compound  space group  functional  softest optical mode frequency at q = 0 (negative if unstable) [cm^-1]
ZrSeTe  P-3m1  r²SCAN+D3(BJ)  24.26